compound; space group; theory; remark; ΔHf [eV atom⁻¹]
rhombohedral Sc3S2; R-3c, #167; DFT-LDA; doubtful: it includes the strain energy of another functional's geometry; -1.64